DFT results

Task: estimate the DFT-PBEsol result for the (11-20) surface plane of IrRu in R-3m, No. 166 (slab thickness = 4.0 Å).
Answer: surface energy σ 3.28 J/m2

Q: What does DFT-PBE give for the (110) surface plane of cubic gallium arsenide (slab thickness = 12.2 Å)?
A: The surface energy σ is 0.56 J/m2.
Experimentally, it has a surface energy of 0.76 J/m² ((110) face, fracture surface energy).

Task: estimate the PET-OMat-S (machine-learned potential) result for the (100) surface of TiNiGe in Pnma (12.4 Å film).
Answer: surface energy σ 1.96 J/m2

Task: estimate the DFT-PBEsol result for the (100) surface of Cd3Hg2Se5 in I-4m2 (4.3 Å film).
Answer: surface energy σ 0.23 J/m2

Q: What does DFT-PBE give for the (10-10) surface plane of TaN (tantalum nitride) in P-62m, No. 189 (slab thickness = 16.5 Å) (remark: doubtful: it includes the strain energy of another functional's geometry)?
A: The surface energy σ is 2.67 J/m2.

Task: estimate the DFT-r2SCAN result for the (010) surface plane of ZrGa2-type Al2Ti (slab thickness = 18.2 Å).
Answer: surface energy σ 1.70 J/m2

Task: estimate the r2SCAN+rVV10 result for the (11-20) surface plane of CaO2Sr in P-6m2, No. 187 (slab thickness = 8.5 Å) (remark: doubtful: it includes the strain energy of another functional's geometry).
Answer: surface energy σ 1.42 J/m2

Task: estimate the PET-OMat-S (machine-learned potential) result for the (010) surface plane of AlCo2Ir in Immm, No. 71 (slab thickness = 6.1 Å).
Answer: surface energy σ 1.93 J/m2

Q: What does vdW-DF2 give for the (111) surface plane of Cu2O (cuprous oxide) in Pn-3m, No. 224 (slab thickness = 9.8 Å)?
A: The surface energy σ is 0.85 J/m2.

Task: estimate the PBE+D3(BJ) result for the (11-20) surface plane of AlGaP2 in P3m1, No. 156 (slab thickness = 7.6 Å) (remark: doubtful: it includes the strain energy of another functional's geometry).
Answer: surface energy σ 1.00 J/m2

Q: What does PET-MAD-S 1.6 (machine-learned potential) give for the (11-20) surface plane of 1H-AlCaSi (slab thickness = 10.5 Å)?
A: The surface energy σ is 1.11 J/m2.

Task: estimate the DFT-PBEsol result for the (001) surface plane of ZrB12 (zirconium dodecaboride) in Fm-3m, No. 225 (slab thickness = 7.4 Å).
Answer: surface energy σ 4.03 J/m2